compound & system & method & mean Bader charge of the O bonded to it (before the kick) [e] \\
\hline
α-quartz SiO2(0001) with a geminal-silanol density of 9.7 nm⁻², plus 0.7 HF/nm² & recoil ejection of SiF(OH) from the surface, surface-normal impulse toward the vacuum on all of SiF(OH), linked to the slab by 2 Si–O bonds, its Si located 3.17 Å below the uppermost atom, 1.44 nm² cell at 0 K & r²SCAN & -1.62 \\